Simulation summary

Within r2SCAN on r2SCAN+rVV10 geometries, a Si atom (in SiH2; bonded to 2 H, and to Si and Ge of the surface) of reacted SiH2 (inserted into a surface Ge-Si bond) on Si0.5Ge0.5(100)(2×1) surface with one hydrogen atom bonded to each end of every dimer (at a coverage of 0.82/nm²) (remark: one random arrangement of the alloy; other products may be lower) is found to have a Bader charge on Si in the ground state of 1.37 e, a net Bader charge of the core-ionized silicon atom, core-hole charge included of 0.24 e and a number of electrons gained by the adsorbate on core-hole formation from Bader analysis, which overestimates the charge transfer of 1.34.
Within unimolecular rate theory on PBE0-D3(BJ), gaseous CpH (10 Pa in 100 Pa N2) (remark: the same calculation in ωB97M-V missed its lab check on main-group rates; faster routes may be missing) is found to have a log10 of an upper bound on the total one-step unimolecular decomposition rate in s⁻¹ at 100 °C of -29.1, a log10 of an upper bound on the total one-step unimolecular decomposition rate in s⁻¹ at 200 °C of -19.3, a log10 of an upper bound on the total one-step unimolecular decomposition rate in s⁻¹ at 300 °C of -12.9, a log10 of an upper bound on the total one-step unimolecular decomposition rate in s⁻¹ at 400 °C of -8.4 and a T(k_tot,upper = 0.01 s⁻¹) for one-step unimolecular decomposition of 625 °C.
P42/nmc-phase HfO2 whose cation sites are 6.25% Y and whose anion sites are 3.12% F (0 GPa, Hf30Y2O62F2 quasirandom supercell, single configuration) was studied in r2SCAN+rVV10 (remark: this method missed its lab check; the tetragonal cell is distorted, and is tetragonal only on average), where its energy difference from the polar Pca2_1 phase, E − E(Pca2_1) equals 69.1 meV per formula unit.
the gas-phase dissociative ionization e⁻ + ZnEt(OMe) → Zn(OMe)⁺ + C2H5 + 2 e⁻ was studied in PBE0-D3(BJ)//ωB97X-D3(BJ) (remark: not checked against measurements), where its thermodynamic threshold (T = 0 K) equals 11.24 eV.
An Al atom (in C2H6Al; bonded to 2 C, and to 2 O of the surface) of reacted AlMe3 (split into C2H6Al (on Hf and O) and CH3 (on Hf)) on bare monoclinic HfO2(001) (coverage 0.95 per nm²) was studied in HSE06 ΔSCF on r2SCAN+rVV10 geometries (remark: its lab check passed, but had no case like this; the surface is metastable, as it has a lower form; its calibration, in a metal, may not carry over; other products may be lower), where its binding energy E_b of the aluminum 2p3/2 level with respect to the vacuum level of the surface without adsorbates (calibrated to one measured line) equals 78.78 eV.
HfCp2Cl2 adsorbed on Ru(0001), with a full layer of H in fcc hollows (coverage 0.99 per nm², intact) was studied in r2SCAN+rVV10, where its closest nonbonded contact between adsorbate Cl and surface Ru equals 3.66 Å, its largest Hf-C bond length change upon adsorption equals 0.024 Å, its largest Hf-Cl bond length change upon adsorption equals 0.021 Å and its maximum adsorption-induced C–C bond length change equals 0.013 Å.
the gas-phase dissociative electron attachment e⁻ + iPrCp → C8H10 (SMILES CC(C)C1=CC=C[C]1) + H⁻ (parent molecule: isopropylcyclopentadienyl radical) was studied in PBE0-D3(BJ)//ωB97X-D3(BJ) (remark: not checked against measurements), where its thermodynamic threshold (T = 0 K) equals 4.15 eV.
MoF6 adsorbed on a full inhibitor layer of aniline (bound by aniline → C6H6N* + ½ H2; 4.5 per nm²), less one molecule per cell, on bare TiN(100) slab (cell footprint 1.78 nm²) was studied in rev-vdW-DF2//r2SCAN+rVV10 (remark: not checked against measurements; it binds more strongly between the inhibitors; the adsorbed precursor is ionized, so this holds only at about one per cell), where its ΔE_ads for the molecularly adsorbed state (negative = stable) equals -1.09 eV.
CH3F adsorbed on CoSi(100) exposing both Co and Si atoms was studied in detailed balance with unit sticking on r2SCAN+rVV10//rev-vdW-DF2 (remark: the same calculation in rev-vdW-DF2 missed its lab check on binding energies; the slab's lower magnetic state isn't used), where its log10 of the desorption rate constant in s⁻¹ at 200 °C equals 10.2, its log10 of the desorption rate constant in s⁻¹ at 300 °C equals 10.9 and its log10 of the desorption rate constant in s⁻¹ at 400 °C equals 11.4.
An O atom (bonded to 3 In; 3.34 Å from the defect) at an O vacancy holding two H (charge +2; as one H on metal and a hydroxyl; the missing O was bonded to 2 In, 1 Ga and 1 Zn; nearest metals In at 2.0 Å, In at 2.2 Å, Ga at 2.2 Å, Zn at 2.9 Å and Ga at 3.4 Å) in amorphous In-Ga-Zn oxide (In:Ga:Zn = 3:1:2) was studied in HSE06 on r2SCAN geometries (remark: such values missed their lab check; a learned potential made the glass), where its ¹⁷O quadrupolar coupling constant C_Q equals 5.84 MHz.
dissociative electron attachment to gas-phase PtBr2(CO)2 producing PtBr2(CO)⁻ and CO was studied in B2GP-PLYP-D3(BJ)//ωB97X-D3(BJ) (remark: not checked against measurements), where its thermodynamic threshold (T = 0 K) equals -1.38 eV.
Within HSE06 (partly with r2SCAN force constants) + T-matrix and Boltzmann transport, a Ni dopant on an Al site in α-aluminium oxide (space group No. 167) (charge state -1, 2 unpaired electrons, free-carrier scattering neglected, directionally averaged) (remark: the same calculation in r2SCAN missed its lab check on dopants that give free carriers; the defect's scattering is probably a little low; leaves out scattering by the defect's spin or reorientation) is found to have a concentration of defects at which the phonon thermal conductivity at 300 K falls by 10% of 6.8e+19 cm^-3.
The reaction N-H* + SiMe2(NMe2)2 → N-SiMe2(NMe2)* + HNMe2 (first ligand exchange) on β-Si3N4(0001) surface with 6.0 NH2/nm² and 6.0 NH/nm² (cell cross-section 1.50 nm² parallel to the surface) was studied in r2SCAN+rVV10, where its ZPE correction to the activation barrier, relative to the adsorbed state equals -0.03 eV, its ZPE correction to the transition state energy, referenced to the separated reactants equals -0.02 eV, its ZPE contribution to the adsorption energy of the precursor state before reaction equals 0.01 eV and its zero-point correction to ΔE_rxn, from the separated reactants to the separated products equals 0.04 eV.
Within LAK on r2SCAN geometries, an In atom (bonded to 6 O at 2.09 to 2.48 Å) in amorphous phase of In-Ga-Zn-O with 1:2:1 cation stoichiometry (defect-free, melt-quenched sample 4) (remark: such values missed their lab check, which had only other elements; a learned potential made the glass) is found to have a quadrupole coupling constant C_Q of ¹¹⁵In of 155 MHz.
Te-doped Ge (Fd-3m, 6.8×10²⁰ cm⁻³, 1.56 at.% substitutional Te) (periodic neutral impurities, r2SCAN lattice of the undoped host) was studied in DFT-r2SCAN (remark: rough, as the carriers share unlike valleys), where its average relative change in lattice parameter for an unconstrained cell equals 0.528 % and its (Δa/a)/N_dopant equals 7.73 Å^3.
A C atom (in CH3O; bonded to 3 H and O) of the adsorbed product of the step MeOH → OMe* + H* (MeOH dissociates at a bond to H) on 0.5 ML O(3-fold hollow)/Mo(110)-(2×1) (at a coverage of 0.89/nm²) was studied in PBEsol ΔSCF on r2SCAN+rVV10 geometries (remark: the product may have lower forms), where its binding energy E_b of the carbon 1s level with respect to the Fermi energy after calibration to one experimental line equals 285.90 eV.